We ran GW (G0W0 from r2SCAN) on As2Te2Se (R-3m) and found that its calculated bandgap energy is 0.71 eV. Experimentally, As2Te2Se (amorphous) has an optical gap of 0.89 eV (optical absorption edge).

When ZnSc4N3 (P6_3/mmc) is calculated with hybrid DFT (HSE06), the calculated bandgap energy is 0.00 eV.